At the PBEsol level, rhombohedral ZnCdGaIn3O8 (R3m) shows a volume of 12.7 Å³/atom.